| formula | space group | method | remark | optical refractive index | birefringence |
|---|---|---|---|---|---|
| BiTaO4 | Pnna | HSE06+D3 | of the electrons alone, at long wavelengths | 2.25 | 0.0653 |